Relaxed structures from a DFT study of these cases:
- a large monolayer island on the (111) surface of Pt (Fm-3m); unreconstructed, the B step (close-packed, with a triangular microfacet) and the open step along [11-2]
- the A step (close-packed, with a square microfacet) on the (111) surface of Pt (Fm-3m); unreconstructed, one layer high
- the B step (close-packed, with a triangular microfacet) on the (111) surface of Pt (Fm-3m); unreconstructed, one layer high
- the open step along [11-2] on the (111) surface of Pt (Fm-3m); unreconstructed, one layer high

They can include metastable forms, forms that only their symmetry keeps from distorting, and reference structures, such as a clean host or a free molecule. Many lattices were held, and may come from another functional.

A slab (21 Pt atoms), relaxed in PBEsol:
21
Lattice="2.7694 0 0 0 6.7836 0 0 0 28" pbc="T T F"
Pt 0 4.707 6.22
Pt 1.385 0.13 6.788
Pt 0 2.315 7.448
Pt 1.385 4.491 8.503
Pt 0 0.018 9.186
Pt 1.385 2.227 9.993
Pt 0 4.49 10.835
Pt 1.385 6.77 11.585
Pt 0 2.238 12.413
Pt 1.385 4.519 13.202
Pt 0 0 14
Pt 1.385 2.264 14.798
Pt 0 4.546 15.587
Pt 1.385 0.013 16.415
Pt 0 2.294 17.165
Pt 1.385 4.557 18.007
Pt 0 6.766 18.814
Pt 1.385 2.292 19.497
Pt 0 4.469 20.552
Pt 1.385 6.654 21.212
Pt 0 2.077 21.78

A slab (15 Pt atoms), relaxed in PBEsol:
15
Lattice="2.7694 0 0 0 6.7836 0 0 0 23.2" pbc="T T F"
Pt 1.385 4.739 6.228
Pt 0 0.162 6.796
Pt 1.385 2.344 7.449
Pt 0 4.526 8.503
Pt 1.385 0.047 9.202
Pt 0 2.252 9.99
Pt 1.385 4.52 10.822
Pt 0 0 11.6
Pt 1.385 2.263 12.378
Pt 0 4.531 13.21
Pt 1.385 6.737 13.998
Pt 0 2.258 14.697
Pt 1.385 4.44 15.751
Pt 0 6.621 16.404
Pt 1.385 2.045 16.972

A slab (29 Pt atoms), relaxed in PBEsol:
29
Lattice="2.7694 0 0 1.3847 9.08 0 0 0 28.7" pbc="T T F"
Pt 2.769 4.012 6.194
Pt 1.385 6.272 6.639
Pt 2.769 8.52 7.131
Pt 2.769 1.71 7.613
Pt 1.385 3.99 8.476
Pt 2.769 6.361 9.028
Pt 1.385 8.69 9.534
Pt 1.385 1.866 10.154
Pt 2.769 4.193 10.799
Pt 1.385 6.547 11.375
Pt 2.769 8.873 11.944
Pt 2.769 2.1 12.573
Pt 1.385 4.424 13.16
Pt 2.769 6.76 13.739
Pt 0 0 14.35
Pt 1.385 2.321 14.961
Pt 2.769 4.656 15.54
Pt 1.385 6.98 16.127
Pt 1.385 0.207 16.756
Pt 2.769 2.533 17.325
Pt 1.385 4.887 17.901
Pt 2.769 7.214 18.546
Pt 2.769 0.39 19.166
Pt 1.385 2.719 19.672
Pt 2.769 5.09 20.224
Pt 1.385 7.37 21.087
Pt 1.385 0.56 21.569
Pt 2.769 2.808 22.061
Pt 1.385 5.068 22.506

A slab (21 Pt atoms), relaxed in PBEsol:
21
Lattice="2.7694 0 0 1.3847 9.08 0 0 0 23.9" pbc="T T F"
Pt 1.385 4.219 6.174
Pt 2.769 6.479 6.633
Pt 1.385 8.729 7.126
Pt 1.385 1.917 7.609
Pt 2.769 4.197 8.456
Pt 1.385 6.575 9.016
Pt 2.769 8.904 9.537
Pt 2.769 2.082 10.151
Pt 1.385 4.416 10.777
Pt 2.769 6.766 11.359
Pt 0 0 11.95
Pt 1.385 2.314 12.541
Pt 2.769 4.664 13.123
Pt 1.385 6.998 13.749
Pt 1.385 0.176 14.363
Pt 2.769 2.505 14.884
Pt 1.385 4.883 15.444
Pt 2.769 7.163 16.291
Pt 2.769 0.351 16.774
Pt 1.385 2.601 17.267
Pt 2.769 4.861 17.726

A slab (37 Pt atoms), relaxed in PBEsol:
37
Lattice="2.7694 0 0 0 11.4185 0 0 0 29.1" pbc="T T F"
Pt 0 3.591 6.194
Pt 1.385 5.874 6.539
Pt 0 8.154 6.962
Pt 1.385 10.454 7.367
Pt 0 1.349 7.718
Pt 1.385 3.67 8.475
Pt 0 6.066 8.917
Pt 1.385 8.426 9.355
Pt 0 10.771 9.748
Pt 1.385 1.636 10.253
Pt 0 3.993 10.784
Pt 1.385 6.375 11.248
Pt 0 8.741 11.705
Pt 1.385 11.082 12.152
Pt 0 1.998 12.66
Pt 1.385 4.357 13.132
Pt 0 6.716 13.601
Pt 1.385 9.075 14.066
Pt 0 0 14.55
Pt 1.385 2.344 15.034
Pt 0 4.702 15.499
Pt 1.385 7.061 15.968
Pt 0 9.42 16.44
Pt 1.385 0.336 16.948
Pt 0 2.677 17.395
Pt 1.385 5.043 17.852
Pt 0 7.425 18.316
Pt 1.385 9.783 18.847
Pt 0 0.648 19.352
Pt 1.385 2.993 19.745
Pt 0 5.352 20.183
Pt 1.385 7.748 20.625
Pt 0 10.07 21.382
Pt 1.385 0.964 21.733
Pt 0 3.264 22.138
Pt 1.385 5.545 22.561
Pt 0 7.828 22.906

A slab (27 Pt atoms), relaxed in PBEsol:
27
Lattice="2.7694 0 0 0 11.4185 0 0 0 24.3" pbc="T T F"
Pt 1.385 3.926 6.153
Pt 0 6.21 6.501
Pt 1.385 8.485 6.942
Pt 0 10.79 7.352
Pt 1.385 1.686 7.695
Pt 0 4.008 8.435
Pt 1.385 6.4 8.885
Pt 0 8.767 9.33
Pt 1.385 11.113 9.739
Pt 0 1.978 10.23
Pt 1.385 4.338 10.745
Pt 0 6.721 11.22
Pt 1.385 9.09 11.68
Pt 0 0 12.15
Pt 1.385 2.329 12.62
Pt 0 4.697 13.08
Pt 1.385 7.08 13.555
Pt 0 9.44 14.07
Pt 1.385 0.306 14.561
Pt 0 2.652 14.97
Pt 1.385 5.019 15.415
Pt 0 7.41 15.865
Pt 1.385 9.733 16.605
Pt 0 0.628 16.948
Pt 1.385 2.933 17.358
Pt 0 5.209 17.799
Pt 1.385 7.493 18.147

A slab (19 Pt atoms), relaxed in PBEsol:
19
Lattice="2.7694 0 0 1.3847 6.0357 0 0 0 28.2" pbc="T T F"
Pt 1.385 4.262 6.185
Pt 1.385 0.377 6.881
Pt 2.769 2.511 7.692
Pt 1.385 4.76 8.782
Pt 1.385 0.992 9.589
Pt 2.769 3.172 10.518
Pt 1.385 5.412 11.401
Pt 1.385 1.598 12.299
Pt 2.769 3.825 13.218
Pt 0 0 14.1
Pt 1.385 2.21 14.982
Pt 2.769 4.438 15.901
Pt 2.769 0.624 16.799
Pt 1.385 2.863 17.682
Pt 2.769 5.044 18.611
Pt 2.769 1.276 19.418
Pt 1.385 3.525 20.508
Pt 2.769 5.659 21.319
Pt 2.769 1.774 22.015

A slab (13 Pt atoms), relaxed in PBEsol:
13
Lattice="2.7694 0 0 1.3847 6.0357 0 0 0 22.8" pbc="T T F"
Pt 1.385 4.897 6.169
Pt 1.385 1.004 6.869
Pt 2.769 3.145 7.676
Pt 1.385 5.374 8.786
Pt 1.385 1.61 9.557
Pt 2.769 3.784 10.516
Pt 0 0 11.4
Pt 1.385 2.251 12.284
Pt 2.769 4.426 13.243
Pt 2.769 0.662 14.014
Pt 1.385 2.89 15.124
Pt 2.769 5.032 15.931
Pt 2.769 1.138 16.631

A slab (27 Pt atoms), relaxed in PBEsol:
27
Lattice="2.7694 0 0 0 8.3082 0 0 0 29" pbc="T T F"
Pt 1.385 3.379 6.193
Pt 0 5.606 6.704
Pt 1.385 7.803 7.261
Pt 0 1.74 7.821
Pt 1.385 4.113 8.723
Pt 0 6.47 9.315
Pt 1.385 0.473 9.884
Pt 0 2.719 10.599
Pt 1.385 5.059 11.248
Pt 0 7.407 11.88
Pt 1.385 1.392 12.552
Pt 0 3.689 13.21
Pt 1.385 6.005 13.827
Pt 0 0 14.5
Pt 1.385 2.303 15.173
Pt 0 4.619 15.79
Pt 1.385 6.917 16.448
Pt 0 0.902 17.12
Pt 1.385 3.249 17.752
Pt 0 5.589 18.401
Pt 1.385 7.835 19.116
Pt 0 1.838 19.685
Pt 1.385 4.196 20.277
Pt 0 6.568 21.179
Pt 1.385 0.506 21.739
Pt 0 2.702 22.296
Pt 1.385 4.929 22.807

A slab (19 Pt atoms), relaxed in PBEsol:
19
Lattice="2.7694 0 0 0 8.3082 0 0 0 23.7" pbc="T T F"
Pt 1.385 4.306 6.165
Pt 0 6.54 6.67
Pt 1.385 0.428 7.224
Pt 0 2.665 7.786
Pt 1.385 5.052 8.682
Pt 0 7.402 9.29
Pt 1.385 1.396 9.86
Pt 0 3.642 10.537
Pt 1.385 5.976 11.209
Pt 0 0 11.85
Pt 1.385 2.332 12.491
Pt 0 4.666 13.163
Pt 1.385 6.912 13.84
Pt 0 0.906 14.41
Pt 1.385 3.256 15.018
Pt 0 5.643 15.914
Pt 1.385 7.88 16.476
Pt 0 1.768 17.03
Pt 1.385 4.002 17.535

A slab (34 Pt atoms), relaxed in PBEsol:
34
Lattice="2.7694 0 0 1.3847 10.636 0 0 0 28.8" pbc="T T F"
Pt 2.077 4.054 6.171
Pt 3.462 6.315 6.56
Pt 2.077 8.565 7.01
Pt 2.077 0.183 7.442
Pt 0.692 2.479 7.865
Pt 2.077 4.919 8.646
Pt 3.462 7.31 9.112
Pt 2.077 9.654 9.576
Pt 2.077 1.343 9.996
Pt 0.692 3.624 10.587
Pt 2.077 6.005 11.102
Pt 3.462 8.396 11.611
Pt 0.692 0.115 12.098
Pt 2.077 2.43 12.618
Pt 0.692 4.763 13.138
Pt 2.077 7.115 13.615
Pt 3.462 9.464 14.145
Pt 0.692 1.172 14.655
Pt 2.077 3.521 15.185
Pt 3.462 5.873 15.662
Pt 2.077 8.206 16.182
Pt 3.462 10.521 16.702
Pt 0.692 2.24 17.189
Pt 2.077 4.632 17.698
Pt 3.462 7.012 18.213
Pt 2.077 9.293 18.804
Pt 2.077 0.982 19.224
Pt 0.692 3.326 19.688
Pt 2.077 5.717 20.154
Pt 3.462 8.157 20.935
Pt 2.077 10.453 21.358
Pt 2.077 2.071 21.79
Pt 0.692 4.321 22.24
Pt 2.077 6.582 22.629

A slab (25 Pt atoms), relaxed in PBEsol:
25
Lattice="2.7694 0 0 1.3847 10.636 0 0 0 24.2" pbc="T T F"
Pt 1.385 3.993 6.172
Pt 2.769 6.255 6.557
Pt 1.385 8.506 7.018
Pt 1.385 0.121 7.45
Pt 2.769 2.411 7.864
Pt 1.385 4.842 8.639
Pt 2.769 7.235 9.103
Pt 1.385 9.577 9.588
Pt 1.385 1.266 10.003
Pt 2.769 3.553 10.589
Pt 1.385 5.929 11.087
Pt 2.769 8.304 11.611
Pt 0 0 12.1
Pt 1.385 2.332 12.589
Pt 2.769 4.707 13.113
Pt 1.385 7.083 13.611
Pt 2.769 9.37 14.197
Pt 2.769 1.059 14.612
Pt 1.385 3.401 15.097
Pt 2.769 5.794 15.561
Pt 1.385 8.225 16.336
Pt 2.769 10.515 16.75
Pt 2.769 2.13 17.182
Pt 1.385 4.381 17.643
Pt 2.769 6.643 18.028

A slab (32 Pt atoms), relaxed in PBEsol:
32
Lattice="4.7967 0 0 -1.5989 5.9826 0 0 0 28.2" pbc="T T F"
Pt -0.394 4.193 6.207
Pt 2.016 5.382 6.604
Pt 1.191 0.681 7.032
Pt 3.601 1.951 7.418
Pt 1.258 3.155 8.005
Pt 3.606 4.439 8.69
Pt 1.185 5.763 9.147
Pt 0.368 1.071 9.642
Pt 2.775 2.319 10.17
Pt 0.408 3.603 10.718
Pt 2.801 4.894 11.221
Pt 1.993 0.202 11.738
Pt 4.391 1.481 12.267
Pt 1.994 2.77 12.802
Pt -0.405 4.063 13.323
Pt 1.996 5.342 13.833
Pt 1.202 0.64 14.367
Pt 3.603 1.92 14.877
Pt 1.204 3.213 15.398
Pt -1.193 4.502 15.933
Pt 1.205 5.78 16.462
Pt 0.396 1.089 16.979
Pt 2.789 2.38 17.482
Pt 0.423 3.663 18.03
Pt 2.83 4.912 18.558
Pt 2.012 0.22 19.053
Pt -0.408 1.544 19.51
Pt 1.94 2.828 20.195
Pt -0.403 4.032 20.782
Pt 2.006 5.301 21.168
Pt 1.181 0.6 21.596
Pt 3.592 1.789 21.993

A slab (23 Pt atoms), relaxed in PBEsol:
23
Lattice="4.7967 0 0 -1.5989 5.9826 0 0 0 23.5" pbc="T T F"
Pt 2.412 3.982 6.212
Pt 0.023 5.178 6.606
Pt 3.999 0.475 7.033
Pt 1.618 1.744 7.423
Pt -0.728 2.949 8.007
Pt 1.616 4.246 8.696
Pt -0.805 5.561 9.157
Pt 3.174 0.864 9.655
Pt 0.788 2.116 10.162
Pt 3.225 3.397 10.705
Pt 0.817 4.689 11.229
Pt 0 0 11.75
Pt 2.38 1.293 12.271
Pt -0.027 2.585 12.795
Pt 2.409 3.867 13.338
Pt 0.024 5.118 13.845
Pt 4.003 0.422 14.343
Pt 1.582 1.737 14.804
Pt 3.925 3.034 15.493
Pt 1.58 4.239 16.077
Pt -0.801 5.508 16.467
Pt 3.175 0.805 16.894
Pt 0.785 2.001 17.288

A slab (48 Pt atoms), relaxed in PBEsol:
48
Lattice="4.7967 0 0 -1.5989 8.6104 0 0 0 29.1" pbc="T T F"
Pt -0.393 3.252 6.225
Pt 2.016 4.485 6.496
Pt -0.396 5.806 6.779
Pt 2.011 7.108 7.085
Pt -0.377 8.386 7.393
Pt 3.632 1.098 7.634
Pt 1.274 2.373 8.091
Pt 3.603 3.743 8.656
Pt 1.178 5.111 8.989
Pt 3.573 6.462 9.312
Pt 1.18 7.812 9.619
Pt 0.376 0.525 9.96
Pt 2.781 1.81 10.351
Pt 0.413 3.147 10.759
Pt 2.805 4.491 11.115
Pt 0.388 5.853 11.468
Pt 2.772 7.207 11.808
Pt 0.374 8.541 12.173
Pt 4.388 1.257 12.552
Pt 2.001 2.588 12.935
Pt -0.399 3.922 13.297
Pt 1.996 5.266 13.626
Pt -0.405 6.613 13.981
Pt 1.996 7.943 14.355
Pt 1.202 0.667 14.745
Pt 3.603 1.998 15.119
Pt 1.202 3.344 15.474
Pt 3.596 4.688 15.803
Pt 1.196 6.023 16.165
Pt -1.19 7.354 16.548
Pt 2.823 0.069 16.927
Pt 0.426 1.403 17.292
Pt 2.81 2.758 17.632
Pt 0.393 4.119 17.985
Pt 2.785 5.463 18.341
Pt 0.417 6.8 18.749
Pt 2.822 8.085 19.14
Pt 2.018 0.798 19.481
Pt -0.375 2.148 19.788
Pt 2.02 3.499 20.111
Pt -0.406 4.868 20.444
Pt 1.924 6.238 21.009
Pt -0.434 7.512 21.466
Pt 3.574 0.225 21.707
Pt 1.187 1.503 22.015
Pt 3.594 2.804 22.321
Pt 1.182 4.125 22.604
Pt 3.591 5.359 22.875

A slab (34 Pt atoms), relaxed in PBEsol:
34
Lattice="4.7967 0 0 -1.5989 8.6104 0 0 0 24" pbc="T T F"
Pt 3.606 3.992 6.219
Pt 1.22 5.227 6.49
Pt -1.191 6.549 6.779
Pt 1.216 7.846 7.097
Pt 0.429 0.513 7.406
Pt 2.843 1.836 7.629
Pt 0.486 3.107 8.077
Pt 2.808 4.489 8.64
Pt 0.391 5.862 8.984
Pt 2.795 7.21 9.322
Pt 0.4 8.558 9.64
Pt 4.382 1.271 9.973
Pt 1.987 2.563 10.346
Pt -0.374 3.901 10.723
Pt 2.022 5.244 11.099
Pt -0.389 6.594 11.479
Pt 2.003 7.945 11.826
Pt 1.195 0.665 12.174
Pt 3.587 2.016 12.521
Pt 1.176 3.366 12.901
Pt 3.571 4.709 13.277
Pt 1.21 6.047 13.654
Pt -1.185 7.339 14.027
Pt 2.798 0.052 14.36
Pt 0.403 1.4 14.678
Pt 2.806 2.749 15.016
Pt 0.389 4.121 15.36
Pt 2.712 5.503 15.923
Pt 0.354 6.775 16.371
Pt 2.769 8.097 16.594
Pt 1.982 0.764 16.903
Pt 4.389 2.062 17.221
Pt 1.978 3.384 17.51
Pt -0.408 4.619 17.781

A slab (64 Pt atoms), relaxed in PBEsol:
64
Lattice="4.7967 0 0 -1.5989 11.306 0 0 0 29.4" pbc="T T F"
Pt 4.39 2.705 6.198
Pt 2.003 3.962 6.387
Pt -0.418 5.303 6.598
Pt 1.988 6.622 6.858
Pt -0.389 7.931 7.098
Pt 2.02 9.25 7.327
Pt -0.372 10.57 7.569
Pt 3.645 0.605 7.703
Pt 1.293 1.91 8.068
Pt 3.604 3.348 8.58
Pt 1.178 4.728 8.833
Pt 3.574 6.108 9.091
Pt 1.184 7.474 9.355
Pt -1.204 8.828 9.599
Pt 1.202 10.191 9.817
Pt 0.386 0.224 10.073
Pt 2.787 1.527 10.378
Pt 0.422 2.88 10.699
Pt 2.818 4.246 10.986
Pt 0.404 5.628 11.266
Pt 2.796 7.008 11.536
Pt 0.388 8.38 11.8
Pt 2.779 9.745 12.052
Pt 0.379 11.094 12.33
Pt 4.384 1.133 12.623
Pt 1.995 2.48 12.92
Pt -0.397 3.833 13.202
Pt 2.008 5.189 13.453
Pt -0.392 6.548 13.724
Pt 1.998 7.912 13.991
Pt -0.405 9.277 14.265
Pt 1.995 10.63 14.549
Pt 1.203 0.676 14.851
Pt 3.603 2.029 15.135
Pt 1.2 3.394 15.409
Pt 3.59 4.758 15.676
Pt 1.19 6.117 15.947
Pt 3.595 7.473 16.198
Pt 1.203 8.826 16.48
Pt -1.186 10.173 16.777
Pt 2.819 0.212 17.07
Pt 0.419 1.561 17.348
Pt 2.81 2.926 17.6
Pt 0.402 4.298 17.864
Pt 2.793 5.678 18.134
Pt 0.38 7.06 18.414
Pt 2.776 8.426 18.701
Pt 0.411 9.779 19.022
Pt 2.812 11.082 19.327
Pt 1.996 1.115 19.583
Pt 4.402 2.478 19.801
Pt 2.014 3.832 20.045
Pt -0.377 5.197 20.309
Pt 2.02 6.578 20.567
Pt -0.407 7.958 20.82
Pt 1.904 9.396 21.332
Pt -0.447 10.701 21.697
Pt 3.569 0.736 21.831
Pt 1.178 2.056 22.073
Pt 3.587 3.375 22.302
Pt 1.21 4.684 22.542
Pt 3.616 6.003 22.802
Pt 1.195 7.344 23.013
Pt -1.192 8.601 23.202

A slab (46 Pt atoms), relaxed in PBEsol:
46
Lattice="4.7967 0 0 -1.5989 11.306 0 0 0 24.5" pbc="T T F"
Pt 3.593 3.633 6.225
Pt 1.202 4.888 6.423
Pt 3.574 6.231 6.634
Pt 1.182 7.549 6.895
Pt -1.194 8.857 7.143
Pt 1.218 10.175 7.381
Pt 0.425 0.187 7.63
Pt 2.844 1.531 7.753
Pt 0.49 2.829 8.104
Pt 2.805 4.255 8.61
Pt 0.376 5.644 8.86
Pt 2.773 7.024 9.124
Pt 0.387 8.391 9.399
Pt 2.8 9.738 9.654
Pt 0.407 11.097 9.876
Pt 4.385 1.133 10.134
Pt 1.986 2.44 10.42
Pt -0.382 3.802 10.732
Pt 2.008 5.17 11.019
Pt -0.398 6.543 11.29
Pt 2.001 7.918 11.576
Pt -0.396 9.28 11.862
Pt 1.999 10.635 12.12
Pt 1.199 0.671 12.38
Pt 3.593 2.026 12.638
Pt 1.197 3.388 12.924
Pt 3.595 4.763 13.21
Pt 1.19 6.136 13.481
Pt 3.58 7.504 13.768
Pt 1.212 8.866 14.08
Pt -1.188 10.173 14.366
Pt 2.791 0.209 14.624
Pt 0.398 1.568 14.846
Pt 2.811 2.915 15.101
Pt 0.425 4.282 15.376
Pt 2.822 5.662 15.64
Pt 0.393 7.051 15.89
Pt 2.707 8.477 16.396
Pt 0.354 9.775 16.747
Pt 2.773 11.119 16.87
Pt 1.979 1.131 17.119
Pt 4.392 2.449 17.357
Pt 2.016 3.757 17.605
Pt -0.376 5.075 17.866
Pt 1.995 6.417 18.077
Pt -0.396 7.673 18.275

A slab (80 Pt atoms), relaxed in PBEsol:
80
Lattice="4.7967 0 0 -1.5989 14.0303 0 0 0 29.6" pbc="T T F"
Pt 4.393 2.394 6.195
Pt 2 3.65 6.341
Pt -0.42 5.011 6.502
Pt 1.985 6.338 6.711
Pt -0.401 7.66 6.908
Pt 2.005 8.992 7.117
Pt -0.381 10.329 7.324
Pt 2.033 11.663 7.503
Pt -0.357 12.996 7.688
Pt 3.659 0.323 7.772
Pt 1.301 1.637 8.084
Pt 3.604 3.095 8.549
Pt 1.173 4.489 8.749
Pt 3.563 5.881 8.958
Pt 1.17 7.253 9.177
Pt 3.584 8.619 9.384
Pt 1.198 9.989 9.59
Pt -1.194 11.347 9.79
Pt 1.209 12.716 9.948
Pt 0.39 0.034 10.158
Pt 2.785 1.347 10.42
Pt 0.418 2.709 10.686
Pt 2.809 4.085 10.918
Pt 0.395 5.473 11.142
Pt 2.791 6.863 11.365
Pt 0.394 8.248 11.591
Pt 2.796 9.625 11.806
Pt 0.393 10.998 12.012
Pt 2.779 12.366 12.208
Pt 0.379 13.72 12.434
Pt 4.385 1.044 12.677
Pt 1.991 2.403 12.924
Pt -0.406 3.767 13.148
Pt 1.998 5.135 13.349
Pt -0.395 6.503 13.571
Pt 2.006 7.874 13.794
Pt -0.392 9.245 14.019
Pt 2 10.616 14.23
Pt -0.405 11.99 14.444
Pt 1.996 13.349 14.676
Pt 1.202 0.681 14.924
Pt 3.602 2.04 15.156
Pt 1.198 3.414 15.37
Pt 3.59 4.786 15.581
Pt 1.192 6.156 15.806
Pt 3.593 7.527 16.029
Pt 1.2 8.896 16.251
Pt 3.604 10.264 16.452
Pt 1.207 11.627 16.676
Pt -1.187 12.986 16.923
Pt 2.818 0.31 17.166
Pt 0.419 1.664 17.392
Pt 2.805 3.033 17.588
Pt 0.402 4.406 17.794
Pt 2.804 5.782 18.009
Pt 0.406 7.167 18.235
Pt 2.803 8.557 18.458
Pt 0.388 9.945 18.682
Pt 2.78 11.321 18.914
Pt 0.412 12.684 19.18
Pt 2.808 13.997 19.442
Pt 1.989 1.314 19.652
Pt 4.392 2.683 19.81
Pt 2 4.041 20.01
Pt -0.386 5.412 20.216
Pt 2.028 6.777 20.423
Pt -0.366 8.149 20.642
Pt 2.025 9.541 20.851
Pt -0.406 10.935 21.051
Pt 1.897 12.393 21.516
Pt -0.461 13.707 21.828
Pt 3.555 1.035 21.912
Pt 1.165 2.368 22.097
Pt 3.579 3.701 22.276
Pt 1.193 5.038 22.483
Pt 3.599 6.37 22.692
Pt 1.212 7.692 22.889
Pt 3.618 9.02 23.098
Pt 1.198 10.38 23.259
Pt -1.195 11.637 23.405

A slab (57 Pt atoms), relaxed in PBEsol:
57
Lattice="4.7967 0 0 -1.5989 14.0303 0 0 0 24.5" pbc="T T F"
Pt -0.009 4.09 6.186
Pt 2.397 5.345 6.337
Pt -0.032 6.705 6.513
Pt 2.372 8.032 6.731
Pt -0.014 9.356 6.932
Pt 2.395 10.69 7.141
Pt 0.008 12.028 7.358
Pt 2.425 13.362 7.545
Pt 1.636 0.666 7.72
Pt 4.053 2.025 7.786
Pt 1.69 3.341 8.084
Pt 4 4.793 8.546
Pt 1.572 6.185 8.754
Pt -0.829 7.579 8.973
Pt 1.573 8.952 9.194
Pt -0.813 10.314 9.411
Pt 1.605 11.679 9.626
Pt -0.781 13.032 9.835
Pt 3.216 0.368 9.987
Pt 0.796 1.722 10.171
Pt 3.19 3.041 10.412
Pt 0.817 4.409 10.68
Pt 3.205 5.791 10.921
Pt 0.792 7.185 11.16
Pt 3.19 8.569 11.381
Pt 0.796 9.948 11.611
Pt 3.205 11.316 11.854
Pt 0.81 12.675 12.07
Pt 0 0 12.25
Pt 2.388 1.356 12.43
Pt -0.007 2.714 12.646
Pt 2.402 4.082 12.889
Pt 0.008 5.462 13.119
Pt 2.406 6.845 13.34
Pt -0.007 8.24 13.579
Pt 2.381 9.621 13.82
Pt 0.008 10.989 14.088
Pt 2.402 12.309 14.329
Pt -0.018 13.662 14.513
Pt 3.979 0.998 14.665
Pt 1.592 2.352 14.874
Pt 4.011 3.716 15.089
Pt 1.625 5.079 15.306
Pt 4.027 6.452 15.527
Pt 1.626 7.845 15.746
Pt -0.802 9.237 15.954
Pt 1.508 10.69 16.416
Pt -0.855 12.006 16.714
Pt 1.562 13.365 16.78
Pt 0.773 0.668 16.955
Pt 3.19 2.003 17.142
Pt 0.803 3.34 17.359
Pt 3.212 4.674 17.568
Pt 0.826 5.998 17.769
Pt 3.229 7.326 17.987
Pt 0.801 8.686 18.163
Pt 3.207 9.94 18.314
